Computed values

O-deficient site (V_O) with 2 F added, close to the a-SiO2/a-InGaZnO4 interface, 5.6 Å deep in a-SiO2, measured from interface 1 by r²SCAN (remark: one site in one model; not checked against measurements) -> binding energy of 2 F relative to free atoms (positive = bound), in charge state +1 before and after 8.23 eV, binding energy of 2 F relative to free atoms (positive = bound), in charge state 0 before and after 10.65 eV, binding energy of 2 F relative to free atoms (positive = bound), with the Fermi level at the valence band maximum of amorphous InGaZnO4 5.81 eV, binding energy of 2 F relative to free atoms (positive = bound), with the Fermi level at midgap of amorphous InGaZnO4 6.89 eV, E_bind(2 F) referenced to free atoms, positive for binding, at E_F = E_C of a-InGaZnO4 8.40 eV
diamond cubic Si [Fd-3m, #227], chromium interstitial (Cr_i), N↑ − N↓ equivalent to 5 μB at q = +1 and 4 μB at q = 0 by DD-r2SCAN (remark: such values missed their lab check) -> relaxation energy in charge state +1, from the equilibrium geometry of charge state 0 0.03 eV, Huang-Rhys parameter for charge state +1, from the relaxed geometry of charge state 0 1.0, effective phonon energy ħΩ in charge state +1, along the +1/0 configuration coordinate 29 meV, relaxation energy in charge state 0, from the equilibrium geometry of charge state +1 0.02 eV, Huang-Rhys parameter for charge state 0, from the relaxed geometry of charge state +1 0.90, effective phonon energy ħΩ in charge state 0, along the +1/0 configuration coordinate 26 meV
reaction MoCl2Br(g) + e⁻ → MoCl2⁺(g) + Br⁻(g) + e⁻ by ωB97M-V//ωB97X-D3(BJ) (remark: not checked against measurements) -> thermochemical threshold E_th(0 K) 8.69 eV
amorphous InGaZnO4 quenched at 3 K/ps, In atom (bonded to 6 O; to 5 O without the defect; 2.55 Å from the defect) at interstitial H (charge -1; as a hydroxyl; nearest metals Zn at 2.3 Å, Zn at 2.5 Å, In at 2.6 Å, In at 2.6 Å and Ga at 3.0 Å) by r²SCAN (remark: such values missed their lab check, which had only other elements; a learned potential made the glass; it may ionize in a larger cell; metals trap two of the electrons, and in HSE06 such forms are almost never as stable as charge +1) -> ¹¹⁵In quadrupolar coupling constant C_Q -178 MHz, electric field gradient asymmetry parameter 0.54
amorphous HfO2 surface with an OH density of 6.7 nm⁻², reaction CF3C2H4SH → C3H4F3S* + H* (by S-H scission), A = 1.19 nm² per cell by HSE06-D3(BJ)//r2SCAN+rVV10 (remark: r2SCAN+rVV10 missed its lab check on barriers; one patch of a glass that a learned potential made) -> activation barrier from the adsorbed state 0.15 eV, transition-state energy relative to the separated reactants -0.98 eV
alpha-GeSe, zirconium substituting for germanium (ZrGe) by r2SCAN+rVV10 -> distance between Zr and its nearest neighbor Se in the +2 charge state 2.75 angstrom, displacement of Zr from the lattice site in charge state +2 0.75 angstrom, distance between Zr and its nearest neighbor Se in the +1 charge state 2.72 angstrom, displacement of Zr from the lattice site in charge state +1 0.52 angstrom
Zr4Al3 [P6/mmm], interstitial Al by PBEsol (remark: not checked against measurements) -> effective defect formation energy in the stoichiometric compound at 300 °C 4.08 eV
one Ga atom on free-standing graphene bearing a double vacancy with 4 rim substitutions alternating between N and O, at the relaxed adatom position by r2SCAN+rVV10 (remark: this method missed its lab check) -> atom–sheet distance, measured from the sheet's mid-plane 1.40 angstrom